| crystal | symmetry | theory | spin contribution to the Lu magnetic moment [μ_B] | spin contribution to the Co magnetic moment [μ_B] |
|---|---|---|---|---|
| LuCo3 | R-3m, #166 | vdW-DF3-opt2 | 0.15 | 1.47 |